Crystal & Space group & Case & Method & Remark & E$_{vac}$ − E$_F$ [eV] \\
\hline
AuSr$_2$ (001) surface & Pnnm & slab thickness = 6.7 Å & r²SCAN+SOC & - & 2.7 \\
Ni$_4$Pt$_5$ (100) surface & C2/m & slab thickness = 8.0 Å & vdW-DF & - & 4.5 \\
Ga$_2$In$_3$Te$_5$ (110) surface & I4/mmm & slab thickness = 9.1 Å & PBEsol & - & 4.6 \\
AlAu (110) surface & P4/nmm & slab thickness = 10.0 Å & rMS-RPBEl & - & 4.4 \\
Tb2Mo3Si4 & P21/c & (010) surface, 3.4 Å film & r²SCAN & - & 3.3 \\
PtCoZr$_4$ (100) surface & I422 & slab thickness = 6.5 Å & LDA & - & 2.7 \\
YCo2Si2 & I4/mmm & (100) surface, 5.7 Å film & PBEsol & - & 4.2 \\
Ru2Si & Pnma & (010) surface, 4.0 Å film & BEEF-vdW & - & 4.9 \\
NiPdF$_6$ (10$\bar{1}$0) surface & R$\bar{3}$ & slab thickness = 7.1 Å & PBEsol & - & 7.7 \\
GaNiV (11$\bar{2}$0) surface & P6$_3$/mmc & slab thickness = 8.2 Å & PBEsol & - & 5.0 \\
TiHf$_2$Si$_2$ (101) surface & P4/mbm & slab thickness = 11.3 Å & HSEsol & - & 3.8 \\
Zn$_2$Pt$_3$ & - & (0001) surface slab, parent-cubic {111} orientation, thickness of about 11 Å, with replacement of the outermost platinum by rhodium & sX-LDA & doubtful & 5.3 \\
Sn$_2$CuAu$_2$Ni (100) surface & Immm & slab thickness = 7.9 Å & r²SCAN+rVV10 & - & 4.7 \\
Ni$_2$LiSi & - & (110) surface slab, about 10 Å thick, with cadmium in place of the outermost lithium & rMS-RPBEl & - & 4.1 \\
Sr6AlSb2 & P-62m & (10-10) surface, 14.9 Å film & PBEsol & - & 2.6 \\
Mo$_3$Ti (010) surface & Cmmm & slab thickness = 11.2 Å & HSEsol & - & 4.6 \\
BiNiTe (100) surface & Pmn2$_1$ & slab thickness = 11.9 Å & HSE06 & - & 4.7 \\
In$_3$Ag$_2$ (110) surface & C2/m & slab thickness = 9.0 Å & r²SCAN & - & 4.0 \\
Nb$_2$TiN$_3$ (11$\bar{2}$0) surface & P$\bar{6}$m2 & slab thickness = 8.7 Å & BEEF-vdW & - & 4.2 \\
CoY$_3$Te (110) surface & P2$_1$/m & slab thickness = 13.8 Å & HSE03 & - & 3.2 \\
AlCoTa$_4$ (101) surface & P4/mcc & slab thickness = 7.8 Å & r²SCAN+rVV10 & - & 4.4 \\
HfCoSi & Pnma & (010) surface, 7.6 Å film & r²SCAN+rVV10 & - & 4.5 \\
Pt$_2$Ta (001) surface & Pnma & slab thickness = 4.3 Å & PBEsol & - & 4.4 \\
YCu4P2 & P42/mnm & (001) surface, 5.6 Å film & optB86b-vdW & - & 4.3 \\